First-principles data

We ran r2SCAN+rVV10 on the band of the O-H stretch of weakly hydrogen-bonded OH bonded to Si (2 modes per cell) at the reacting site before the step O-SiMe3* + [AlMe2(OiPr)]2 → O-Al2Me3(OiPr)2* + SiMe4 (earlier: SiMe3(NMe2) binds at O-H and loses NMe2 as HNMe2) on hydroxylated α-cristobalite SiO2(101) (single silanols, 4.9 OH/nm²) (simulation cell of 1.6 nm²) (remark: such values missed their lab check in r2SCAN+rVV10; rough for a hydrogen-bonded group) and found that its 0→1 transition wavenumber (Morse oscillator estimate) is 3555 1/cm.